hybrid DFT (HSE06) gives the (11-20) surface of Al2CS in R3m (8.6 Å film) a computed smallest direct gap of 1.549 eV.
DFT-PBE gives a (11-20)-oriented surface of In₄As₃Sb in P3m1 (4.4 Å thick layer) an ionization potential of 5.20 eV.
DFT-PBE predicts that a (010)-oriented surface of MgZn₂O₃ in Imm2 (14.7 Å thick layer) has a surface energy of 0.92 J/m2.
rSCAN predicts that a (001)-oriented surface of orthorhombic BaI₂ (16.3 Å thick layer) has an electron affinity of 2.25 eV.
PET-OMat-S (machine-learned potential) predicts that a neutral missing silicon atom (site 3 of 4) in SiGe in Pm (32-atom simulation cell, Ge-rich chemical potentials) has a formation energy of 2.45 eV.
DFT (LDA) gives MnFeNi2Pt4 in I4/mmm (remark: doubtful: it includes the strain energy of another functional's geometry) an energy of mixing from MnFeNi6 and MnFePt6 in the Fm-3m structure of -34.24 meV/atom.
DFT-PBE gives a neutral N interstitial in Mo2GaC MAX phase in P63/mmc (32-atom cell) a density of states within about 0.4 eV of the Fermi level of 0.527 states/eV per atom.
DFT-PBE gives a (110)-oriented surface of WMoSi₄ in Cmme (5.9 Å thick layer) a surface energy of 2.36 J/m2.
DFT-PBEsol predicts that an oxygen dopant on a nitrogen site (next to 1 Ga and 3 In) in GaInN₂ in P3m1 (5.56% O-doped) has a lattice constant a of 3.355 Å, a lattice constant c of 5.528 Å, a mean distance from the doped site to its 4 nearest neighbours of 2.121 Å and a change in volume per atom of 0.556 %.
hybrid DFT (HSE06) gives a (11-20)-oriented surface of wurtzite InN in P6₃mc (5.3 Å thick layer) an ionization potential of 5.88 eV.
MACE-MPA-0 (machine-learned potential) gives a (010)-oriented surface of InSb in Pmmn (17.5 Å thick layer) a surface energy of 0.25 J/m2.
RPBE+D3 gives a (110)-oriented surface of B3 AlSb (17.4 Å thick layer) an electron affinity of 4.08 eV. When it is measured, the electron affinity is 3.65 eV (single crystal, (110) face, photoelectric threshold minus gap).
GFN1-xTB (tight binding) predicts that BN in Fm-3m has a highest zone-centre vibration of the computed cell of 842.2 cm⁻¹.
DFT-PBEsol gives a (11-20)-oriented surface of Cu₂GaAl₂ in P3m1 (8.2 Å thick layer) a mean distance to the nearest neighbour of 2.474 Å, a distance between the film's outermost nuclei of 6.562 Å and a shortest distance between two atoms of 2.453 Å.
DFT-PBEsol predicts that a (10-10)-oriented surface of Sc₂GaN₃ in P-3m1 (10.8 Å thick layer) has a surface energy of 2.85 J/m2.
DFT (LDA) predicts that Bi substituting for Sb (4-fold site) in B2AlAsSb2 in P3m1 (1 in 8) (remark: doubtful: it includes the strain energy of another functional's geometry) has a substitution energy of 0.78 eV.